Simulation summary

We ran rev-vdW-DF2 with spin-orbit coupling on a 4-layer stack of MoS2 in AbA BcB AbA BcB stacking (sites lettered from the bottom, anions in capitals, doped by two symmetric gates, carriers at 300 K, atoms held fixed) (remark: not checked against measurements) and found that its fractional carrier population of layer 1 from the bottom at a p-type doping of 3×10¹³ cm⁻² is 0.16, its fractional carrier population of layer 2 from the bottom at a p-type doping of 3×10¹³ cm⁻² is 0.36, its fractional carrier population of layer 3 from the bottom at a p-type doping of 3×10¹³ cm⁻² is 0.32, its fractional carrier population of layer 4 from the bottom at a p-type doping of 3×10¹³ cm⁻² is 0.17, its fractional carrier population of layer 1 from the bottom at a p-type doping of 1×10¹³ cm⁻² is 0.12 and its fractional carrier population of layer 2 from the bottom at a p-type doping of 1×10¹³ cm⁻² is 0.41. When a 3-layer stack of MoSe2 in AbA BcB CaC stacking (sites lettered from the bottom, anions in capitals, doped by two symmetric gates, carriers at 300 K, atoms held fixed) is calculated with rev-vdW-DF2 (remark: not checked against measurements), the fractional carrier population of layer 1 from the bottom at a p-type doping of 3×10¹³ cm⁻² is 0.17, the fractional carrier population of layer 2 from the bottom at a p-type doping of 3×10¹³ cm⁻² is 0.53, the fractional carrier population of layer 3 from the bottom at a p-type doping of 3×10¹³ cm⁻² is 0.30, the fractional carrier population of layer 1 from the bottom at a p-type doping of 1×10¹³ cm⁻² is 0.15, the fractional carrier population of layer 2 from the bottom at a p-type doping of 1×10¹³ cm⁻² is 0.57 and the fractional carrier population of layer 3 from the bottom at a p-type doping of 1×10¹³ cm⁻² is 0.29.